LDA gives Ru2 Si1 V1 (Fm-3m, #225) (at p = 5 GPa) (remark: not the ground state; without LO-TO splitting) a top optical phonon of 321 cm-1.